Cu2CdSiSe4 (Pmn21), Sn substituting for Se (site 2 of 3), 1 in 16 / r2SCAN / substitution energy 2.5 eV
Pt$_{5}$S$_{5}$Se$_{3}$Te$_{2}$ (P3m1, No. 156), substitutional Bi on the Se site (site 1 of 3), sublattice concentration 1/9 / SevenNet-l3i5 (machine-learned potential) (remark: doubtful: it includes the strain energy of another functional's geometry) / substitution energy 0.6 eV
pyrite-type zinc dioxide, substitutional Ge on the Zn site, sublattice concentration 1/8 / r2SCAN / substitution energy 2.4 eV
B20 nickel monosilicide, substitutional Ru on the Si site, sublattice concentration 1/16 / LDA (remark: doubtful: it includes the strain energy of another functional's geometry) / substitution energy -0.8 eV
Y2Cu3GaGe4 (C222), Li substituting for Cu (4-fold site), 1 in 9 / PET-OMat-S (machine-learned potential) / substitution energy -0.6 eV
Ta$_{6}$C$_{3}$N (R3, No. 146), substitutional Ge on the C site (site 3 of 3), sublattice concentration 1/12 / OFR2 (remark: doubtful: it includes the strain energy of another functional's geometry) / substitution energy 4.3 eV
Ta$_{2}$CrRu (Fm$\bar{3}$m, No. 225), substitutional Au on the Ru site, sublattice concentration 1/8 / HSE06 / substitution energy 2.8 eV
Zr$_{4}$Ag (I4/mmm, No. 139), substitutional Au on the Ag site, sublattice concentration 1/5 / r2SCAN / substitution energy -1.1 eV